Task: estimate the vdW-DF-C09 result for an Ag-for-Pt substitution in orthorhombic Mn₃PtNi₄ [Cmmm, #65] (sublattice concentration 1/4).
Answer: average DOS within approximately ±0.4 eV of the Fermi level 0.993 states/eV per atom, spin polarization near the Fermi level 21.71 %, net spin magnetization integrated over the cell 51.02 μB and largest local spin magnetic moment μ_spin 3.563 μB

Q: What does MS2 give for monoclinic Ga₃Al₂N₂SbP₂ [Cm, #8]?
A: The average DOS within approximately ±0.4 eV of the Fermi level is 0.095 states/eV per atom.

Task: estimate the r2SCAN result for La3RuTe2 [I4/mmm].
Answer: average DOS within approximately ±0.4 eV of the Fermi level 0.435 states/eV per atom

Task: estimate the PBEsol result for Mg3La4Ge [P4/mmm].
Answer: average DOS within approximately ±0.4 eV of the Fermi level 0.969 states/eV per atom

Q: What does HSE06 give for a Zn-for-Ni substitution in tetragonal Ni₄Si [I4/m, #87] (25% Zn-doped)?
A: The average DOS within approximately ±0.4 eV of the Fermi level is 0.290 states/eV per atom.

Q: What does MS-PBEl give for tetragonal BaCaSrFeO₆ [I4̄, #82]?
A: The average DOS within approximately ±0.4 eV of the Fermi level is 0.388 states/eV per atom, the spin polarization near the Fermi level is -75.24 % and the largest local spin magnetic moment μ_spin is 2.310 μB.

Task: estimate the r2SCAN result for a S-for-N substitution (site 1 of 2) in monoclinic Zr₇C₃N₄ [C2/m, #12] (sublattice concentration 1/12).
Answer: average DOS within approximately ±0.4 eV of the Fermi level 0.257 states/eV per atom

Task: estimate the PBEsol result for orthorhombic CoPtGeSi [Pmc2₁, #26].
Answer: average DOS within approximately ±0.4 eV of the Fermi level 0.292 states/eV per atom

Task: estimate the rVV10 result for a S-for-P substitution in hexagonal MgNiP [P6₃/mmc, #194] (sublattice concentration 1/8).
Answer: average DOS within approximately ±0.4 eV of the Fermi level 0.445 states/eV per atom

Task: estimate the r2SCAN+SOC result for Ag8SbAs2 [C2/m].
Answer: average DOS within approximately ±0.4 eV of the Fermi level 0.224 states/eV per atom

Task: estimate the PBEsol result for monoclinic Ni₇PdAu₆Al₂ [C2, #5] (remark: doubtful: the average over energy may be far from the value at the Fermi level itself, and can even change the other way).
Answer: average DOS within approximately ±0.4 eV of the Fermi level 0.809 states/eV per atom

Task: estimate the optPBE-vdW result for a neutral Rh-on-Ir antisite in IrRh3 [Pmmm] (32-atom cell).
Answer: average DOS within approximately ±0.4 eV of the Fermi level 1.278 states/eV per atom

Task: estimate the LDA result for Nb3Ti5C8 [R3m].
Answer: average DOS within approximately ±0.4 eV of the Fermi level 0.279 states/eV per atom

Task: estimate the HSE06 result for neutral Ti on the Zn site in cubic Ti₃ZnN [Pm3̄m, #221] (supercell of 35 atoms).
Answer: average DOS within approximately ±0.4 eV of the Fermi level 0.479 states/eV per atom

Task: estimate the HISS result for Pt3Al [I4/mcm].
Answer: average DOS within approximately ±0.4 eV of the Fermi level 0.370 states/eV per atom

Q: What does HISS give for In substituting for Mo (site 2 of 2) in TaMo3Se6Te2 [P-6m2] (16.7% In)?
A: The average DOS within approximately ±0.4 eV of the Fermi level is 0.272 states/eV per atom.

Task: estimate the PBEsol result for cubic RuRhAl₂ [Fm3̄m, #225] (remark: doubtful).
Answer: average DOS within approximately ±0.4 eV of the Fermi level 0.411 states/eV per atom

Task: estimate the r2SCAN result for Heusler NbRu₂Al.
Answer: average DOS within approximately ±0.4 eV of the Fermi level 0.075 states/eV per atom

Task: estimate the BLYP result for rhombohedral Zr₆ON₃ [R3, #146].
Answer: average DOS within approximately ±0.4 eV of the Fermi level 0.449 states/eV per atom

Q: What does rev-vdW-DF2 give for a neutral Cu monovacancy in monoclinic CuIn₂Sn₂ [C2/c, #15] (supercell of 30 atoms)?
A: The average DOS within approximately ±0.4 eV of the Fermi level is 0.438 states/eV per atom.

Q: What does r2SCAN give for a neutral Bi monovacancy in tetragonal Sc₅Bi₄Te [I4/m, #87] (supercell of 30 atoms)?
A: The average DOS within approximately ±0.4 eV of the Fermi level is 0.444 states/eV per atom.

Task: estimate the r2SCAN result for a nanosheet of InSb₂Se.
Answer: average DOS within approximately ±0.4 eV of the Fermi level 0.413 states/eV per atom

Task: estimate the HSE06 result for neutral Pt on the Ir site in tetragonal Zr₂IrPt₃Si₄ [P4̄m2, #115] (supercell of 40 atoms).
Answer: average DOS within approximately ±0.4 eV of the Fermi level 0.177 states/eV per atom

Q: What does r2SCAN+rVV10 give for TaMn5Al4 [P4/mmm]?
A: The average DOS within approximately ±0.4 eV of the Fermi level is 0.626 states/eV per atom, the spin polarization near the Fermi level is -22.63 % and the largest local spin magnetic moment μ_spin is 3.296 μB.